Formula; Case; Theory; Remark; Result
low-density a-InGaZnO₄ (ρ = 5.53 g/cm³); "O atom (bonded to 1 In, 1 Ga and 2 Zn; to 1 In and 3 Zn without the defect; 3.68 Å from the defect) at an O vacancy holding one H (charge -1; as H on metal; the missing O was bonded to 1 Ga and 2 Zn; nearest metals Ga at 1.6 Å, Zn at 2.4 Å, Zn at 2.8 Å, Zn at 3.3 Å and Ga at 3.3 Å)"; DFT-r2SCAN; "such values missed their lab check; a learned potential made the glass; metals trap two of the electrons, and in HSE06 such forms are almost never as stable as charge +1"; "quadrupole coupling C_Q of ¹⁷O -1.75 MHz; field-gradient asymmetry η 0.49"
amorphous 1:2:1 indium-gallium-zinc oxide; "O atom (bonded to 1 In, 2 Ga and 1 Zn; 3.80 Å from the defect) at an O vacancy (charge 0; the missing O was bonded to 1 In, 1 Ga and 1 Zn; nearest metals Ga at 1.6 Å, Zn at 1.8 Å, In at 2.0 Å, Zn at 3.4 Å and Ga at 3.5 Å)"; HSE06 on r2SCAN geometries; "such values missed their lab check; a learned potential made the glass"; quadrupole coupling C_Q of ¹⁷O 4.33 MHz
amorphous 1:1:2 indium-gallium-zinc oxide; "O atom (bonded to 1 Ga and 2 Zn; 2.76 Å from the defect) at interstitial H (charge -1; as H on metal; nearest metals Ga at 1.6 Å, Zn at 2.1 Å, Ga at 2.6 Å, Zn at 2.7 Å and Ga at 3.1 Å)"; DFT-r2SCAN; "such values missed their lab check; a learned potential made the glass; usually not the lowest form at this charge"; "quadrupole coupling C_Q of ¹⁷O 4.42 MHz; field-gradient asymmetry η 0.40"
amorphous 3:1:2 indium-gallium-zinc oxide; O atom (bonded to 3 In and 1 Zn at 1.93 to 2.36 Å), quenched sample no. 7, free of defects; HSE06 on r2SCAN geometries; "such values missed their lab check; a learned potential made the glass"; quadrupole coupling C_Q of ¹⁷O 3.41 MHz
amorphous 4:2:3 indium-gallium-zinc oxide; "O atom (bonded to 1 In, 1 Ga and 1 Zn; 3.54 Å from the defect) at an O vacancy holding one H (charge +1; as H on metal; the missing O was bonded to 1 In, 1 Ga and 1 Zn; nearest metals Ga at 2.0 Å, Zn at 2.0 Å, In at 2.2 Å, In at 3.2 Å and In at 3.3 Å)"; DFT-r2SCAN; "such values missed their lab check; a learned potential made the glass; includes a lasting rearrangement of the glass"; "quadrupole coupling C_Q of ¹⁷O 5.22 MHz; field-gradient asymmetry η 0.55"